First-principles data

compound, space group, functional, result
Ag₄Ta₂AsPO₁₂, #1, r2SCAN, ⟨ε_∞⟩ 3.899; orientationally averaged refractive index in the long-wavelength limit 1.974
CsLaO2, R-3m, r2SCAN, formation energy from the elements -2.9 eV per atom